Simulation summary

Q: What does rVV10 give for HfMoSe2Te2 in P-6m2?
A: The incompressibility is 35 GPa.

Q: What does GGA-PBEsol give for Mg6ZnAl in Pm-3?
A: The incompressibility is 44 GPa.

Q: What does GGA-PBEsol give for TiBe<sub>5</sub> in P6/mmm, #191?
A: The incompressibility is 130 GPa.

Task: estimate the PET-MAD-S 1.6 (machine-learned potential) result for TaAg<sub>3</sub>S<sub>3</sub>Te in R3m, #160.
Answer: incompressibility 20 GPa

Q: What does GGA-PBEsol give for Ca<sub>3</sub>SrCl<sub>8</sub> in Pm-3m, #221?
A: The incompressibility is 42 GPa.

Task: estimate the GGA-PBEsol result for PtNb<sub>3</sub>Ta in Cm, #8.
Answer: incompressibility 213 GPa

Task: estimate the GGA-PBEsol result for La3ScO in Pm-3m.
Answer: incompressibility 62 GPa

Task: estimate the HSE06 hybrid DFT result for In<sub>5</sub>Mg<sub>3</sub>Pt<sub>4</sub> in P-43m, #215.
Answer: incompressibility 93 GPa

Q: What does SevenNet-0 (machine-learned potential) give for V<sub>2</sub>TaC<sub>2</sub> in R-3m, #166?
A: The incompressibility is 230 GPa.

Task: estimate the PET-OMat-S (machine-learned potential) result for ZrHfSi in Ima2, #46.
Answer: incompressibility 129 GPa

Q: What does GGA-PBEsol give for ScYLa<sub>2</sub>O<sub>8</sub> in Cm, #8?
A: The incompressibility is 143 GPa.

Task: estimate the PET-OMAD-S (machine-learned potential) result for MgBa<sub>4</sub>Te<sub>5</sub> in R-3m, #166.
Answer: incompressibility 34 GPa

Q: What does r2SCAN meta-GGA give for InGa2Se2 in R3m?
A: The incompressibility is 38 GPa.

Q: What does PET-OMat-S (machine-learned potential) give for Fe6In5Pb in Immm?
A: The incompressibility is 78 GPa.

Task: estimate the GGA-PBEsol result for Ru<sub>2</sub>SrAs<sub>2</sub> in I4/mmm, #139.
Answer: incompressibility 81 GPa

Q: What does EAM (force field) give for MoNiCuAl in F-43m?
A: The incompressibility is 115 GPa.

Q: What does PET-OMat-S (machine-learned potential) give for MoWCaSrO<sub>8</sub> in I-4, #82?
A: The incompressibility is 67 GPa.

Q: What does DFT-LDA give for PdV in P4/mmm, #123?
A: The incompressibility is 239 GPa.

Q: What does GGA-PBEsol give for PbSi9 in Imm2?
A: The incompressibility is 82 GPa.

Q: What does GGA-PBEsol give for Al<sub>3</sub>CuPt<sub>4</sub> in P4/mmm, #123?
A: The incompressibility is 206 GPa.

Q: What does GGA-PBEsol give for CuAu<sub>2</sub>Ti in P4/mmm, #123?
A: The incompressibility is 157 GPa.

Q: What does PET-MAD-S 1.6 (machine-learned potential) give for InZr2Ti in P4/mmm?
A: The incompressibility is 87 GPa.

Q: What does GGA-PBEsol give for In2GaAlSb2P2 in P1?
A: The incompressibility is 60 GPa.

Q: What does r2SCAN meta-GGA give for PtS in P4<sub>2</sub>/mmc, #131?
A: The incompressibility is 145 GPa.